{"compound": "Ge5SiC", "space_group": "Imm2", "method": "MACE-MPA-0 (machine-learned potential)", "shear modulus (Hill average) [GPa]": 33.22, "Young's modulus (Hill average) [GPa]": 87.42, "Poisson's ratio (Hill average)": 0.316, "Vickers hardness (empirical estimate) [GPa]": 5.016}
{"compound": "trigonal SrSiV2O8", "space_group": "P-3", "system": "(10-10) surface plane, 13.8 Å slab", "method": "WC", "ionization energy [eV]": 8.13}
{"compound": "trigonal Ga3In3P5As", "space_group": "P3m1", "system": "neutral P-on-Ga antisite defect (site 2 of 3), 36-atom simulation cell, with respect to the elemental phases", "method": "r²SCAN", "formation energy [eV]": 2.76}
{"compound": "monoclinic AuCsSe3", "space_group": "C2/c", "system": "(110) surface plane, 11.0 Å slab", "method": "HSE06", "ionization energy [eV]": 5.56}